First-principles data

Compound, System, Method, Remark, Result
GaAs(110)–NbRh3 interface, -, r2SCAN meta-GGA, -, energy per unit interface area 0.61 J/m²
Cl interstitial at the PtSi(110)/Si0.5Ge0.5(111) interface, 1.25×10¹⁴ per cm², r2SCAN meta-GGA, the Fermi level reaches a band edge; a lone dopant may differ; an idealized interface; this method failed its lab check, n-SBH shift relative to the undoped interface -0.02 eV
SmRh(110) (Pm-3m) on RbH(110) (Fm-3m), -, r2SCAN+rVV10, this method failed a lab check: work of separation, work per unit area to separate the interface into two free surfaces 0.87 J/m²
AlGaN2(10-10)–Sc interface, -, r2SCAN with HSE06 band edges, this method failed its lab check, Schottky barrier height for electrons 1.39 eV; Schottky barrier height for holes 2.80 eV
"CuGaTe2(103) (I-42d)/CuInSe2(103) (I-42d) interface, fit 2", -, r2SCAN+rVV10, not checked against measurements, valence band discontinuity ΔEv (positive if higher in CuGaTe2) 0.32 eV; conduction band discontinuity ΔEc (positive if higher in CuGaTe2) 0.92 eV
paratellurite-structured TeO2(101)–CuZn(110) interface, -, r2SCAN+rVV10, this method failed its lab check, reversible work per unit area to separate the interface into two free surfaces 0.85 J/m²; work of adhesion (limited to the metal's work of cohesion) 0.85 J/m²; contact angle θ 118 deg
CdSe(0001)–ZrNi2Si2 interface, -, r2SCAN meta-GGA, -, energy per unit interface area 0.59 J/m²
crystalline Ni3Ta on amorphous ZrO2 with 2 O/nm² between them, -, r2SCAN meta-GGA, a learned potential made the glass, work function of the separated electrode 4.941 eV; rigid work of separation 3.420 J/m²